Q: What does HSE06 give for Pt_i in corundum (aluminum oxide) (M_tot = 0 μ_B at q = +4, M_tot = 1 μ_B at q = +3) (remark: the same atoms are lower as another defect; an unsure charge correction)?
A: The ε(3+/4+) − Ev is 2.17 eV and the Ec − ε(3+/4+) is 5.94 eV.